DFT results

When an O atom (bonded to 2 In and 1 Ga; 2.67 Å from the defect) at an O vacancy with one H 2.9 Å away (charge -1; as H on metal; the missing O was bonded to 2 In, 1 Ga and 1 Zn; the metals nearest to the vacant site are Ga at 1.4 Å, In at 2.0 Å, In at 2.2 Å, Zn at 2.4 Å and Ga at 3.2 Å) in amorphous In-Ga-Zn oxide (In:Ga:Zn = 3:1:1) is calculated with r²SCAN (remark: not checked against measurements; a learned potential made the glass; the structure isn't a minimum in HSE06; it may ionize in a larger cell; metals trap two of the electrons, and in HSE06 such forms are almost never as stable as charge +1; without the cell's charged background, about 0.2 eV higher per unit of positive charge; with the core hole its sign may differ), the O 1s XPS binding energy shift (initial-state approximation) referenced to the mean of all O sites in the defect-free film is -0.44 eV and the O 1s binding energy shift in the initial-state approximation, relative to the same atom without the defect is -0.11 eV. When an O atom (bonded to 1 In and 3 Zn; 3.77 Å from the defect) at an O vacancy holding one H (charge +1; as H on metal; the missing O was bonded to 2 In and 2 Zn; nearest metals In at 1.9 Å, Zn at 2.0 Å, Zn at 2.2 Å, In at 3.0 Å and Ga at 3.0 Å) in a-InGaZnO (In:Ga:Zn = 1:1:4) is calculated with r²SCAN (remark: not checked against measurements; a learned potential made the glass; without the cell's charged background, about 0.2 eV higher per unit of positive charge; with the core hole its sign may differ), the O 1s XPS binding energy shift (initial-state approximation) referenced to the mean of all O sites in the defect-free film is 0.05 eV and the O 1s binding energy shift in the initial-state approximation, relative to the same atom without the defect is 0.37 eV. When an O atom (bonded to 2 In and 2 Ga; 2.73 Å from the defect) at an O vacancy holding one H (charge -1; as H on metal; the missing O was bonded to 1 In, 1 Ga and 2 Zn; nearest metals Ga at 1.8 Å, Zn at 2.1 Å, In at 2.4 Å, Zn at 2.7 Å and Ga at 3.2 Å) in a-InGaZnO (In:Ga:Zn = 3:2:1) is calculated with r²SCAN (remark: not checked against measurements; a learned potential made the glass; it may ionize in a larger cell; metals trap two of the electrons, and in HSE06 such forms are almost never as stable as charge +1; without the cell's charged background, about 0.2 eV higher per unit of positive charge; with the core hole its sign may differ), the O 1s XPS binding energy shift (initial-state approximation) referenced to the mean of all O sites in the defect-free film is 0.94 eV and the O 1s binding energy shift in the initial-state approximation, relative to the same atom without the defect is 0.19 eV. When an O atom (bonded to 2 Ga and 1 Zn; to 3 Ga and 1 Zn without the defect; 2.87 Å from the defect) at an O vacancy holding two H (charge +2; as one H on metal and a hydroxyl; the missing O was bonded to 3 Ga; nearest metals Ga at 1.6 Å, Ga at 2.6 Å, Ga at 3.0 Å, Ga at 3.3 Å and Ga at 3.3 Å) in amorphous Ga-Zn oxide (Ga:Zn = 5:1) is calculated with r²SCAN (remark: not checked against measurements; a learned potential made the glass; without the cell's charged background, about 0.2 eV higher per unit of positive charge; with the core hole its sign may differ), the O 1s XPS binding energy shift (initial-state approximation) referenced to the mean of all O sites in the defect-free film is -0.01 eV and the O 1s binding energy shift in the initial-state approximation, relative to the same atom without the defect is 0.01 eV. When an O atom (bonded to 1 In, 1 Ga and 2 Zn; 3.50 Å from the defect) at an O vacancy holding one H (charge +1; as H on metal; the missing O was bonded to 2 In, 1 Ga and 1 Zn; nearest metals In at 2.0 Å, Zn at 2.1 Å, In at 2.4 Å, Ga at 3.0 Å and Ga at 3.3 Å) in a-InGaZnO (In:Ga:Zn = 1:3:2) is calculated with r²SCAN (remark: not checked against measurements; a learned potential made the glass; without the cell's charged background, about 0.2 eV higher per unit of positive charge; with the core hole its sign may differ), the O 1s XPS binding energy shift (initial-state approximation) referenced to the mean of all O sites in the defect-free film is 0.21 eV and the O 1s binding energy shift in the initial-state approximation, relative to the same atom without the defect is 0.06 eV. We ran r²SCAN on an O atom (bonded to 1 In and 3 Ga; to 3 Ga without the defect; 2.55 Å from the defect) at an O vacancy (charge 0; the missing O was bonded to 1 In and 2 Ga; nearest metals Ga at 1.6 Å, In at 1.7 Å, Ga at 1.9 Å, Ga at 3.0 Å and Ga at 3.4 Å) in amorphous InGaO_x (In/Ga = 1/2) (remark: not checked against measurements; a learned potential made the glass; with the core hole its sign may differ) and found that its O 1s XPS binding energy shift (initial-state approximation) referenced to the mean of all O sites in the defect-free film is 1.26 eV and its O 1s binding energy shift in the initial-state approximation, relative to the same atom without the defect is 0.51 eV. When an O atom (bonded to 2 In, 1 Ga and 1 Zn; to 1 In, 1 Ga and 1 Zn without the defect; 2.54 Å from the defect) at an O vacancy holding two H (charge 0; as two H on metals; the missing O was bonded to 1 In and 2 Zn; nearest metals Zn at 2.0 Å, In at 2.0 Å, Zn at 2.3 Å, In at 3.2 Å and Ga at 3.5 Å) in amorphous In-Ga-Zn oxide (In:Ga:Zn = 3:1:2) is calculated with r²SCAN (remark: not checked against measurements; a learned potential made the glass; with the core hole its sign may differ), the O 1s XPS binding energy shift (initial-state approximation) referenced to the mean of all O sites in the defect-free film is -0.37 eV and the O 1s binding energy shift in the initial-state approximation, relative to the same atom without the defect is -0.14 eV. We ran r²SCAN on an O atom (bonded to 3 Ga; 3.12 Å from the defect) at an O vacancy (charge 0; the missing O was bonded to 3 Ga; nearest metals Ga at 1.4 Å, Ga at 1.8 Å, Ga at 2.2 Å, Ga at 3.4 Å and Ga at 3.4 Å) in amorphous InGaO_x (In/Ga = 1/5) (remark: not checked against measurements; a learned potential made the glass; with the core hole its sign may differ) and found that its O 1s XPS binding energy shift (initial-state approximation) referenced to the mean of all O sites in the defect-free film is -0.41 eV and its O 1s binding energy shift in the initial-state approximation, relative to the same atom without the defect is -0.35 eV. When an O atom (bonded to 2 In and 1 Ga; 2.99 Å from the defect) at an O vacancy holding one H (charge +1; as H on metal; the missing O was bonded to 2 In and 2 Ga; nearest metals Ga at 2.0 Å, In at 2.0 Å, In at 2.2 Å, Ga at 2.5 Å and Ga at 3.7 Å) in amorphous InGaO_x (In/Ga = 2/1) is calculated with r²SCAN (remark: not checked against measurements; a learned potential made the glass; without the cell's charged background, about 0.2 eV higher per unit of positive charge; with the core hole its sign may differ), the O 1s XPS binding energy shift (initial-state approximation) referenced to the mean of all O sites in the defect-free film is -0.59 eV and the O 1s binding energy shift in the initial-state approximation, relative to the same atom without the defect is 0.08 eV. We ran r²SCAN on an O atom (bonded to 2 Ga and 1 Zn; 3.42 Å from the defect) at an O vacancy holding one H (charge +1; as H on metal; the missing O was bonded to 2 Ga and 1 Zn; nearest metals Ga at 1.5 Å, Ga at 2.1 Å, Zn at 2.3 Å, Ga at 3.3 Å and Ga at 3.4 Å) in amorphous Ga-Zn oxide (Ga:Zn = 1:1) (remark: not checked against measurements; a learned potential made the glass; without the cell's charged background, about 0.2 eV higher per unit of positive charge; with the core hole its sign may differ) and found that its O 1s XPS binding energy shift (initial-state approximation) referenced to the mean of all O sites in the defect-free film is 0.08 eV and its O 1s binding energy shift in the initial-state approximation, relative to the same atom without the defect is 0.03 eV. When an O atom (bonded to 3 Ga; 2.80 Å from the defect) at interstitial H (charge -1; as a hydroxyl; nearest metals Ga at 2.3 Å, Ga at 2.5 Å, Ga at 2.5 Å, Ga at 2.6 Å and Ga at 2.7 Å) in amorphous In-Ga-Zn oxide (In:Ga:Zn = 1:4:1) is calculated with r²SCAN (remark: not checked against measurements; a learned potential made the glass; it may ionize in a larger cell; metals trap two of the electrons, and in HSE06 such forms are almost never as stable as charge +1; without the cell's charged background, about 0.2 eV higher per unit of positive charge; with the core hole its sign may differ), the O 1s XPS binding energy shift (initial-state approximation) referenced to the mean of all O sites in the defect-free film is 0.19 eV and the O 1s binding energy shift in the initial-state approximation, relative to the same atom without the defect is 0.11 eV. We ran r²SCAN on an O atom (bonded to 4 Zn; 3.65 Å from the defect) at an O vacancy with one H 3.9 Å away (charge -1; as H on metal; the missing O was bonded to 1 In and 3 Zn; the metals nearest to the vacant site are In at 1.7 Å, Zn at 1.8 Å, In at 2.4 Å, In at 2.5 Å and Zn at 3.2 Å) in amorphous InZnO_x (In/Zn = 1/2) (remark: not checked against measurements; a learned potential made the glass; it may ionize in a larger cell; metals trap two of the electrons, and in HSE06 such forms are almost never as stable as charge +1; includes a lasting rearrangement of the glass; without the cell's charged background, about 0.2 eV higher per unit of positive charge; with the core hole its sign may differ) and found that its O 1s XPS binding energy shift (initial-state approximation) referenced to the mean of all O sites in the defect-free film is 0.26 eV and its O 1s binding energy shift in the initial-state approximation, relative to the same atom without the defect is -0.33 eV. When an O atom (bonded to 1 Ga and 3 Zn; 3.35 Å from the defect) at an O vacancy (charge 0; the missing O was bonded to 2 Ga and 2 Zn; nearest metals Ga at 1.5 Å, Zn at 1.6 Å, Zn at 2.3 Å, Ga at 2.7 Å and Ga at 3.5 Å) in a-InGaZnO (In:Ga:Zn = 1:3:6) is calculated with r²SCAN (remark: not checked against measurements; a learned potential made the glass; with the core hole its sign may differ), the O 1s XPS binding energy shift (initial-state approximation) referenced to the mean of all O sites in the defect-free film is -0.03 eV and the O 1s binding energy shift in the initial-state approximation, relative to the same atom without the defect is 0.01 eV. When an O atom (neighbours In at 2.06 Å (which has 6 O), In at 2.09 Å (6 O), In at 2.12 Å (6 O); 3.69 Å from the defect) at an O vacancy holding one H (charge -1; as H on metal; the missing O was bonded to 2 In and 2 Zn; nearest metals Zn at 2.1 Å, Zn at 2.2 Å, In at 2.5 Å, In at 2.5 Å and In at 3.2 Å) in amorphous InZnO_x (In/Zn = 2/1) is calculated with r²SCAN (remark: not checked against measurements; a learned potential made the glass; the structure isn't a minimum in HSE06; it may ionize in a larger cell; metals trap two of the electrons, and in HSE06 such forms are almost never as stable as charge +1; includes a lasting rearrangement of the glass; without the cell's charged background, about 0.2 eV higher per unit of positive charge; with the core hole its sign may differ), the O 1s XPS binding energy shift (initial-state approximation) referenced to the mean of all O sites in the defect-free film is -0.41 eV and the O 1s binding energy shift in the initial-state approximation, relative to the same atom without the defect is -0.77 eV. When an O atom (bonded to 1 In and 3 Zn; 3.50 Å from the defect) at interstitial H (charge +1; as a hydroxyl; nearest metals Zn at 2.4 Å, Zn at 2.5 Å, Zn at 2.7 Å, In at 2.8 Å and Zn at 3.0 Å) in amorphous InZnO_x (In/Zn = 1/3) is calculated with r²SCAN (remark: not checked against measurements; a learned potential made the glass; without the cell's charged background, about 0.2 eV higher per unit of positive charge; with the core hole its sign may differ), the O 1s XPS binding energy shift (initial-state approximation) referenced to the mean of all O sites in the defect-free film is 0.52 eV and the O 1s binding energy shift in the initial-state approximation, relative to the same atom without the defect is 0.08 eV. When an O atom (bonded to 2 In and 1 Zn; to 3 In and 1 Zn without the defect; 3.64 Å from the defect) at interstitial H (charge -1; as H on metal; nearest metals Zn at 1.6 Å, In at 2.0 Å, Zn at 2.4 Å, Zn at 2.7 Å and Zn at 3.1 Å) in amorphous InZnO_x (In/Zn = 1/1) is calculated with r²SCAN (remark: not checked against measurements; a learned potential made the glass; usually not the lowest form at this charge; includes a lasting rearrangement of the glass; without the cell's charged background, about 0.2 eV higher per unit of positive charge; with the core hole its sign may differ), the O 1s XPS binding energy shift (initial-state approximation) referenced to the mean of all O sites in the defect-free film is 0.34 eV and the O 1s binding energy shift in the initial-state approximation, relative to the same atom without the defect is -0.14 eV. We ran r²SCAN on an O atom (bonded to 3 Ga; 3.61 Å from the defect) at interstitial H (charge -1; as a hydroxyl; nearest metals Ga at 2.4 Å, Zn at 2.5 Å, Zn at 2.6 Å, Zn at 2.6 Å and Ga at 2.7 Å) in amorphous GaZnO_x (Ga/Zn = 2/1) (remark: not checked against measurements; a learned potential made the glass; metals trap two of the electrons; includes a lasting rearrangement of the glass; without the cell's charged background, about 0.2 eV higher per unit of positive charge; with the core hole its sign may differ) and found that its O 1s XPS binding energy shift (initial-state approximation) referenced to the mean of all O sites in the defect-free film is 0.63 eV and its O 1s binding energy shift in the initial-state approximation, relative to the same atom without the defect is 0.24 eV. We ran r²SCAN on an O atom (bonded to 3 Ga; 3.96 Å from the defect) at an O vacancy holding one H (charge +1; as H on metal; the missing O was bonded to 3 Ga; nearest metals Ga at 1.9 Å, Ga at 1.9 Å, Ga at 2.2 Å, Ga at 3.2 Å and Ga at 3.4 Å) in amorphous Ga₂O₃ (remark: not checked against measurements; a learned potential made the glass; without the cell's charged background, about 0.2 eV higher per unit of positive charge; with the core hole its sign may differ) and found that its O 1s XPS binding energy shift (initial-state approximation) referenced to the mean of all O sites in the defect-free film is -0.28 eV and its O 1s binding energy shift in the initial-state approximation, relative to the same atom without the defect is -0.23 eV. We ran r²SCAN on an O atom (bonded to 1 Ga and 3 Zn; to 3 Zn without the defect; 3.78 Å from the defect) at interstitial H (charge -1; as a hydroxyl; nearest metals Zn at 2.4 Å, Zn at 2.5 Å, Zn at 2.6 Å, Zn at 2.6 Å and Zn at 2.8 Å) in amorphous GaZnO_x (Ga/Zn = 1/5) (remark: not checked against measurements; a learned potential made the glass; it may ionize in a larger cell; metals trap two of the electrons, and in HSE06 such forms are almost never as stable as charge +1; includes a lasting rearrangement of the glass; without the cell's charged background, about 0.2 eV higher per unit of positive charge; with the core hole its sign may differ) and found that its O 1s XPS binding energy shift (initial-state approximation) referenced to the mean of all O sites in the defect-free film is 0.21 eV and its O 1s binding energy shift in the initial-state approximation, relative to the same atom without the defect is 1.13 eV. When an O atom (bonded to 1 In, 2 Ga and 1 Zn; 2.94 Å from the defect) at an O vacancy (charge 0; the missing O was bonded to 1 In and 2 Ga; nearest metals Ga at 1.5 Å, Ga at 1.6 Å, In at 2.3 Å, Zn at 2.9 Å and Zn at 2.9 Å) in a-InGaZnO (In:Ga:Zn = 1:2:1) is calculated with r²SCAN (remark: not checked against measurements; a learned potential made the glass; with the core hole its sign may differ), the O 1s XPS binding energy shift (initial-state approximation) referenced to the mean of all O sites in the defect-free film is 0.56 eV and the O 1s binding energy shift in the initial-state approximation, relative to the same atom without the defect is -0.13 eV. When an O atom (bonded to 3 In and 1 Zn; 3.16 Å from the defect) at an O vacancy holding two H (charge 0; as two H on metals; the missing O was bonded to 2 In and 1 Zn; nearest metals Zn at 2.0 Å, In at 2.2 Å, In at 2.5 Å, Zn at 2.7 Å and In at 3.5 Å) in amorphous InZnO_x (In/Zn = 5/1) is calculated with r²SCAN (remark: not checked against measurements; a learned potential made the glass; includes a lasting rearrangement of the glass; with the core hole its sign may differ), the O 1s XPS binding energy shift (initial-state approximation) referenced to the mean of all O sites in the defect-free film is -0.08 eV and the O 1s binding energy shift in the initial-state approximation, relative to the same atom without the defect is -0.39 eV. When an O atom (neighbours Ga at 1.80 Å (which has 5 O), In at 2.03 Å (6 O), In at 2.11 Å (6 O); 3.92 Å from the defect) at an O vacancy (charge 0; the missing O was bonded to 1 In, 1 Ga and 2 Zn; nearest metals Ga at 1.3 Å, Zn at 1.8 Å, Zn at 1.9 Å, In at 2.4 Å and In at 3.3 Å) in a-InGaZnO (In:Ga:Zn = 2:3:1) is calculated with r²SCAN (remark: not checked against measurements; a learned potential made the glass; with the core hole its sign may differ), the O 1s XPS binding energy shift (initial-state approximation) referenced to the mean of all O sites in the defect-free film is -1.21 eV and the O 1s binding energy shift in the initial-state approximation, relative to the same atom without the defect is -1.23 eV. When an O atom (bonded to 3 In and 1 Zn; 2.80 Å from the defect) at an O vacancy holding two H (charge 0; as two H on metals; the missing O was bonded to 2 In and 1 Ga; nearest metals In at 1.8 Å, In at 2.1 Å, Ga at 2.9 Å, In at 3.2 Å and In at 3.5 Å) in a-InGaZnO (In:Ga:Zn = 10:1:1) is calculated with r²SCAN (remark: not checked against measurements; a learned potential made the glass; with the core hole its sign may differ), the O 1s XPS binding energy shift (initial-state approximation) referenced to the mean of all O sites in the defect-free film is 0.35 eV and the O 1s binding energy shift in the initial-state approximation, relative to the same atom without the defect is -0.16 eV. We ran r²SCAN on an O atom (bonded to 3 In and 1 Zn; 3.20 Å from the defect) at an O vacancy holding one H (charge +1; as H on metal; the missing O was bonded to 4 Zn; nearest metals Zn at 1.9 Å, Zn at 1.9 Å, Zn at 1.9 Å, Zn at 2.2 Å and Ga at 3.4 Å) in a-InGaZnO (In:Ga:Zn = 5:1:6) (remark: not checked against measurements; a learned potential made the glass; without the cell's charged background, about 0.2 eV higher per unit of positive charge; with the core hole its sign may differ) and found that its O 1s XPS binding energy shift (initial-state approximation) referenced to the mean of all O sites in the defect-free film is -0.03 eV and its O 1s binding energy shift in the initial-state approximation, relative to the same atom without the defect is -0.18 eV.